{"compound": "diamond-cubic germanium", "space_group": "Fd-3m, No. 227", "system": "substitutional Cr impurity (Cr(Ge)), at the measured lattice, charge -1, spin 3/2, about C3v symmetry, nucleus: Ge with 4 Ge at 2.43 to 2.46 Å, 3.96 Å from the atom with the most spin, mean of 3 alike", "method": "r2SCAN on HSE06 geometries", "remark": "may be spin-contaminated; sensitive to the k-mesh; rough, as it's sensitive to the k-mesh; the isotropic part lacks core polarization", "isotropic ⁷³Ge hyperfine constant [MHz]": -2.97, "b(⁷³Ge) (hyperfine tensor with A∥ = a + 2b) [MHz]": 0.11}